Computed values

formula & space group & functional & polycrystalline shear modulus in the Voigt-Reuss-Hill approximation [GPa] & VRH-averaged elastic modulus E [GPa] & elastic stiffness constant C11 [GPa] & elastic stiffness constant C12 [GPa] & elastic stiffness constant C13 [GPa] \\
\hline
Zn2CdTe3 & No. 156 & GGA-PBEsol & 19.56 & 51.59 & 76.31 & 33.06 & 30.30 \\